Calculated properties

With r²SCAN, we obtain for the (11-20) surface of Zr4CSb2As (P-3m1) (5.4 Å film) an electron work function of 3.99 eV.